Simulation summary

RPBE run on GB diffusion of S in the Σ5 (310)[001] symmetric tilt GB of fcc Au (remark: the same calculation in r2SCAN missed its lab check) finished: energy change on segregation from the lowest-energy site in bulk Au (negative if energetically favourable) = -0.72 eV